Computed values

[r2SCAN+rVV10] Br₂Cl₄K₂Th (I4/mmm, no. 139): E(VB) − E(VB−1) = 0.00 eV
[r2SCAN+rVV10] C₁₆H₁₆N₆ (P2₁/c, no. 14): E(VB) − E(VB−1) = 0.00 eV
[r²SCAN] In₃K₂ (I4/mmm, no. 139): E(VB) − E(VB−1) = 0.09 eV
[r²SCAN] K₂O₃SW (C2/m, no. 12): E(VB) − E(VB−1) = 0.22 eV